First-principles data

Compound & Symmetry & Case & Method & Result \\
\hline
zinc-blende BP & F$\bar{4}$3m, cubic & silicon on the phosphorus site, net charge -1 e & r2SCAN & Si–B interatomic distance (4 closest B neighbours) 2.01 Å; stretching force constant between silicon and each of its 4 nearest boron atoms 9.9 eV/Å² \\
cubic BN & F$\bar{4}$3m, cubic & interstitial silicon, zero net charge & r2SCAN & shortest Si–B interatomic distance 1.94 Å; Si–B stretching force constant for the nearest B atom 11.4 eV/Å² \\